{"formula": "K5AgO2S", "sg": "P4/mmm", "xc": "optB86b-vdW", "total magnetic moment per atom [μB per atom]": 0.00}
{"formula": "Ho2O3", "sg": "C2/m", "xc": "r2SCAN+rVV10", "remark": "4f moments left out", "total magnetic moment per atom [μB per atom]": 0.00}
{"formula": "Cs2AsTe3", "sg": "P21/c", "xc": "r2SCAN+rVV10", "total magnetic moment per atom [μB per atom]": 0.00}
{"formula": "Sr3As4", "sg": "Fdd2", "xc": "HSE06", "total magnetic moment per atom [μB per atom]": 0.00}
{"formula": "Nb3Te2", "sg": "I4/mmm", "xc": "r2SCAN+D4", "total magnetic moment per atom [μB per atom]": 0.00}
{"formula": "Ni2In-type CaF2", "sg": "P63/mmc", "xc": "r2SCAN+rVV10", "total magnetic moment per atom [μB per atom]": 0.00}
{"formula": "ZrIr3Si2", "sg": "C2/m", "xc": "r2SCAN+rVV10", "total magnetic moment per atom [μB per atom]": 0.00}
{"formula": "NdMoO4Br", "sg": "P-1", "xc": "HSE06", "remark": "4f moments left out", "total magnetic moment per atom [μB per atom]": 0.00}
{"formula": "K3Ca(HPO4)(PO4)", "sg": "Cm", "xc": "HSE06+D3", "total magnetic moment per atom [μB per atom]": 0.00}
{"formula": "Sc3Zr2In3", "sg": "Immm", "xc": "r2SCAN", "remark": "the magnetic order is undecided", "total magnetic moment per atom [μB per atom]": 0.00}
{"formula": "ScSe3", "sg": "Cmcm", "xc": "optB86b-vdW", "total magnetic moment per atom [μB per atom]": 0.00}
{"formula": "Rh", "sg": "Pm-3m", "xc": "r2SCAN", "total magnetic moment per atom [μB per atom]": 0.00}
{"formula": "RbPrTe4", "sg": "P4/nbm", "xc": "r2SCAN", "remark": "4f moments left out", "total magnetic moment per atom [μB per atom]": 0.00}
{"formula": "Y3Cu2In3", "sg": "P-62m", "xc": "r2SCAN+rVV10", "total magnetic moment per atom [μB per atom]": 0.00}
{"formula": "HfCu4Cd", "sg": "F-43m", "xc": "r2SCAN", "total magnetic moment per atom [μB per atom]": 0.00}
{"formula": "Ga2GeSe", "sg": "I-42d", "xc": "r2SCANh", "total magnetic moment per atom [μB per atom]": 0.00}